Ta$_{3}$Se$_{4}$S$_{2}$, isolated sheet by PW91 (remark: doubtful: it includes the strain energy of another functional's geometry) → E$_{mix}$ (reference: TaS$_{2}$ and TaSe$_{2}$ sheets of the same type) -1.779 meV per atom
ordered TaSe$_{1.25}$S$_{0.75}$, isolated sheet by PET-OMat-S (machine-learned potential) (remark: doubtful: the cell and its end members may not have kept one structure) → E$_{mix}$ (reference: TaS$_{2}$ and TaSe$_{2}$ sheets of the same type) -5.035 meV per atom
TaSeS, isolated sheet by r²SCAN (remark: doubtful: it includes the strain energy of another functional's geometry) → E$_{mix}$ (reference: TaS$_{2}$ and TaSe$_{2}$ sheets of the same type) -4.575 meV per atom